At the HSE06-D3(BJ)//r2SCAN+rVV10 level, tricarbonyl(cycloheptatriene)molybdenum adsorbed on a full inhibitor layer of acetic acid (bound by AcOH + NH2* → C2H3O2* + NH3; 4.3 per nm²) on non-crystalline Si₃N₄ with 4.3 surface NH₂ and 4.3 surface NH per square nanometer (1.16 nm² surface unit cell) (remark: not checked against measurements; one patch of a glass that a learned potential made; the slab has a lower form) shows a molecular adsorption energy (negative if bound) of -0.88 eV.
At the r2SCAN+rVV10 level, BCl₃ on θ = 0.5 ML O (threefold hollows, 2×1) on W(110) (molecularly adsorbed at 0.88 per nm²) (remark: at best metastable, as a reacted form is lower in r2SCAN+rVV10) shows a shortest Cl_ads–W_surf bond distance of 2.62 angstrom, a shortest B_ads–O_surf bond distance of 1.44 angstrom and a largest B-Cl bond length change, adsorbed minus free molecule of 0.222 angstrom.
At the r2SCAN level, substitutional Mg on the Al site in Al₃Sc (Pm3̄m) (remark: not checked against measurements) shows a dissolution energy of Mg with elemental bulk Mg and Al as reference states of 0.50 eV.
At the non-spin-polarized r2SCAN+rVV10//rev-vdW-DF2 in VASP level, the reaction Si3H8* → SiH3SiHSiH3* + H* on MnP-type RhSi(011) (remark: the same calculation in rev-vdW-DF2 missed its lab check; these minima needn't be the lowest) shows a forward activation energy from the local minimum immediately preceding the transition state of 0.235 eV and a barrier of the reverse reaction from the nearest minimum on the product side of the transition state of 1.066 eV.
At the HSE06 on r2SCAN geometries level, an extra Mo atom in organosilicate glass (SiCOH) with one methyl group to three Si (Fermi level at mid-gap) (remark: not checked against measurements; the glass is a bond-switching model; a higher charge may be more stable) shows an equilibrium charge state of 1 e.
According to optB88-vdW//r2SCAN+rVV10, the reaction aniline → NHPh* + H* (by N-H scission, with further changes of bonds) on bare C54-TiSi2(001) (1.57 nm² cell) (remark: r2SCAN+rVV10 missed its lab check on barriers; includes a rearrangement of the surface; other bonds change too; the slab has a lower form) has an activation barrier from the adsorbed state of 1.01 eV.
According to r2SCAN+rVV10, a freestanding (011)-oriented nonpolar Pbcn ZrO₂ thin film with a thickness of 3 cation layers (indexed with a = 5.0 Å, b = 5.6 Å, c = 5.2 Å, no adsorbates) (remark: not checked against measurements; the Pbcn crystal isn't quite a minimum; the film left that phase as it relaxed, and what it became depends on the search) has an average nearest-neighbour bond length in cation plane 1 counted inwards from the surface (mean of upper and lower faces) of 2.025 angstrom and an average nearest-neighbour bond length in cation plane 2 counted inwards from the surface (mean of upper and lower faces) of 2.073 angstrom.
According to rev-vdW-DF2, atomic O on O-precovered Ru(0001) (7.9 O/nm²) (1.02 nm² surface supercell) (remark: this method missed its lab check on clean surfaces) has a ΔEf [H₂O(g)/H₂(g) reference] of 0.29 eV and a change in adsorbate binding energy from the clean surface (positive = weakened, negative = strengthened) of 0.93 eV.